DFT results

hexagonal Co₃Ni in P6₃/mmc by r2SCAN meta-GGA → density 9.22 g/cm³, energy above competing phases -9 meV/atom, cohesive energy 4.73 eV/atom, states at Fermi level 0.50 per eV per atom
tetragonal Ba₃Lu₂O₆ in P4₂/ncm by r2SCAN meta-GGA → density 7.20 g/cm³, energy above competing phases 16 meV/atom, cohesive energy 6.16 eV/atom
tetragonal CuAlGeTe₄ in I4̄ by r2SCAN meta-GGA → density 5.37 g/cm³, energy above competing phases -3 meV/atom, cohesive energy 3.19 eV/atom
Na2In2GeSe6 in Cc by r2SCAN+rVV10 → density 4.37 g/cm³, energy above competing phases -3 meV/atom, cohesive energy 3.35 eV/atom [expt.: density = 4.38 g/cm³ (monoclinic, calculated from X-ray cell)]
monoclinic Zn₂Al₂S₅ in C2 by r2SCAN meta-GGA → density 3.07 g/cm³, energy above competing phases 24 meV/atom, cohesive energy 3.89 eV/atom
monoclinic indium sesquitelluride (In₂Te₃) in Cc by r2SCAN+rVV10 → density 5.66 g/cm³, energy above competing phases -7 meV/atom, cohesive energy 2.98 eV/atom [expt.: In2Te3 (F-43m): density = 5.798 g/cm³ (X-ray), cohesive energy = 2.72 eV per atom (heats of formation)]
pyrochlore gadolinium stannate by r2SCAN meta-GGA → density 7.67 g/cm³, energy above competing phases -91 meV/atom, cohesive energy 5.93 eV/atom
monoclinic Ag₂CuCoO₄ in P2/m, NM calculation by r2SCAN+U+rVV10 → density 7.42 g/cm³, states at Fermi level 0.374 per eV per atom
Tb3PdGe3 in C2/m by r2SCAN meta-GGA → density 8.85 g/cm³, energy above competing phases 6 meV/atom, states at Fermi level 0.44 per eV per atom
Li4Mg in R-3m by r2SCAN meta-GGA → density 0.82 g/cm³, energy above competing phases 11 meV/atom, cohesive energy 1.61 eV/atom, states at Fermi level 0.40 per eV per atom
Co3PtTe8 in C2/m by r2SCAN+rVV10 → density 8.32 g/cm³, energy above competing phases 19 meV/atom, cohesive energy 3.66 eV/atom, states at Fermi level 0.40 per eV per atom
hexagonal ScBC in P6₃/mmc by r2SCAN meta-GGA → density 4.18 g/cm³, energy above competing phases 48 meV/atom, states at Fermi level 0.12 per eV per atom
monoclinic LiZn₃Ga in P2₁/m by r2SCAN meta-GGA → density 6.16 g/cm³, energy above competing phases 50 meV/atom, cohesive energy 1.89 eV/atom, states at Fermi level 0.20 per eV per atom
Hf2Fe3Ir in P63/mmc by r2SCAN meta-GGA → density 13.41 g/cm³, energy above competing phases 40 meV/atom, cohesive energy 6.11 eV/atom, states at Fermi level 0.51 per eV per atom
orthorhombic diyttrium tritelluride (Y₂Te₃) in Fddd by r2SCAN+rVV10 → density 5.38 g/cm³, energy above competing phases -86 meV/atom, cohesive energy 4.92 eV/atom
YAl in Cmcm, no spin by r2SCAN meta-GGA → density 3.76 g/cm³, cohesive energy 4.32 eV/atom, states at Fermi level 0.921 per eV per atom [expt.: YAl (Cmcm): density = 3.921 g/cm³ (X-ray density)]
HfN in P-6m2 by r2SCAN meta-GGA → density 13.35 g/cm³, energy above competing phases 392 meV/atom, cohesive energy 7.10 eV/atom, states at Fermi level 0.06 per eV per atom [expt.: HfN (Fm-3m): density = 14 g/cm³; HfN (cubic, Fm-3m): cohesive energy = 7.57 eV per atom (atomization energy from thermochemical data at 298 K)]
orthorhombic PrAgZn in Imm2 by r2SCAN meta-GGA → density 7.70 g/cm³, energy above competing phases 2 meV/atom, states at Fermi level 0.72 per eV per atom
monoclinic HgGeSe in P2₁/m by r2SCAN+rVV10 → density 8.02 g/cm³, energy above competing phases 70 meV/atom, cohesive energy 2.60 eV/atom, states at Fermi level 0.09 per eV per atom
orthorhombic ordered Mg₀.₅Cd₀.₅Se in Pna2₁ by r2SCAN meta-GGA → density 4.46 g/cm³, energy above competing phases 1 meV/atom, cohesive energy 3.08 eV/atom
cubic ordered Hg₀.₇₅Cd₀.₂₅Te in P4̄3m by r2SCAN+rVV10 → density 7.31 g/cm³, energy above competing phases 4 meV/atom, cohesive energy 1.92 eV/atom, states at Fermi level 0.00 per eV per atom
Cd5SeS4 in I-4 by r2SCAN+rVV10 → density 4.98 g/cm³, energy above competing phases 4 meV/atom, cohesive energy 2.94 eV/atom
monoclinic Ni₂Ge₃O₈ in C2/m by r2SCAN+U → density 5.79 g/cm³, energy above competing phases 78 meV/atom
monoclinic Dy₄Ni₂Hg₅ in P2/m by r2SCAN+rVV10 → density 12.23 g/cm³, energy above competing phases 28 meV/atom, states at Fermi level 0.64 per eV per atom